DFT results

Formula & Space group & Case & Method & Remark & Result \\
\hline
LiGaSi & F-43m & (311) surface & r2SCAN+rVV10 & may be polar & surface energy σ 1.1 J/m² \\
U2ScTiSi2 & P4/nmm & - & DFT (r2SCAN) & the magnetic order is undecided & site magnetic moment (max.) 0.71 μB; net magnetization 0.18 T; magnitude of the spin polarization at the Fermi level 1 %; min(E$_{non}$-FM) − E$_{FM}$ -0.2 meV per magnetic atom \\
ZnTe–40% CdTe solid solution with 10^17.25 cm⁻³ Li doping, grown at 620 °C (anion share 1) & - & - & HSE (33% exact exchange) with PBEsol spin-orbit shift & - & acceptor level measured from the valence-band edge 0.0467 eV \\
TiInSeBr$_{5}$ & P2/m & - & r2SCAN+rVV10 & - & formation enthalpy -1.1 eV per atom \\
Heusler MnCo$_{2}$Ge & - & (110) facet & learned potential, on a structure that it relaxed and DFT didn't & - & MLIP adsorption energy of H (MLIP-relaxed structure, no DFT relaxation) -0.90 eV; MLIP adsorption energy of N (MLIP-relaxed structure, no DFT relaxation) -0.80 eV; adsorption energy of H relative to that of N from a machine-learned potential, on a structure relaxed with that potential rather than DFT -0.09 eV \\
dilute Pb in Ag (100 °C, −0.8 GPa) & - & - & PBEsol barriers and modes in the five-frequency model & positive pressure is hydrostatic tension & solute diffusion coefficient as log₁₀ D (D in cm²/s) -23.52 \\
In$_{2}$Ir & Fddd & - & DFT (r2SCAN) & - & volume per atom 20 Å³ per atom \\
Na4Y3InO8 & C2 & - & DFT (r2SCAN) & - & total magnetic moment per atom 0.0 μB/atom \\
Al3InP4 on GaP at +1.4% strain, anion first & - & - & DFT (PBEsol) & - & magnitude of the barrier strain 1.04 % \\
CdKP & P6$_{3}$/mmc & start: r²SCAN & GW (G0W0@r2SCAN) & - & calculated band gap 1.1 eV \\
β-Ge$_{3}$N$_{4}$ & P6$_{3}$/m & - & hybrid DFT (HSE06) & - & calculated band gap 3.8 eV \\
ZrBaF$_{6}$ & R$\bar{3}$ & - & DFT (r2SCAN) & - & calculated minimum direct band gap 7.57 eV \\
HeZr$_{6}$Al$_{2}$ & Fm$\bar{3}$m & treated as non-magnetic & DFT (r2SCAN) & - & density 5.82 g/cm³; cohesive energy E$_{c}$ 4.53 eV per atom; density of states at the Fermi energy 0.724 per eV per atom \\
WVSi$_{4}$ & F222 & - & DFT (r2SCAN) & - & calculated band gap 0.0 eV \\
AcAuH2 & Fm-3m & - & r2SCAN+rVV10 & - & formation enthalpy -0.5 eV per atom \\
RhGeAs & P2$_{1}$/c & - & DFT (r2SCAN) & - & formation enthalpy -0.4 eV per atom \\
GaCuI$_{4}$ & I$\bar{4}$ & - & hybrid DFT (HSE06) & - & calculated band gap 3.0 eV \\
BeZnS$_{2}$ & Pna2$_{1}$ & - & DD-RSH-CAM with spin-orbit coupling & - & calculated energy by which the lowest direct gap exceeds the band gap with the DD-RSH-CAM functional 0.09 eV \\
Cl–Si–CH2–Si–NH2 dimers at −1% strain & - & - & VASP (PBE, half hole) & - & N 1s binding energy shift -0.77 eV \\
CdGe$_{2}$O$_{5}$ & P$\bar{1}$ & - & DFT (r2SCAN) & - & total magnetic moment per atom 0.0 μB/atom \\
Cs4CdO3 & C2/c & - & DFT (r2SCAN) & - & volume per atom 28 Å³ per atom \\
CoTa$_{2}$ & I4/mcm & (101) facet, treated as non-magnetic & DFT (r2SCAN) & - & surface energy σ 3.0 J/m² \\
trigonal EuZn$_2$P$_2$ & P$\bar{3}$m1 & - & DFT (r2SCAN) & - & volume per atom 20 Å³ per atom \\
Cs$_{2}$TeI$_{4}$ & P4/mmm & - & r2SCAN+rVV10 & - & total magnetic moment per atom 0.0 μB/atom \\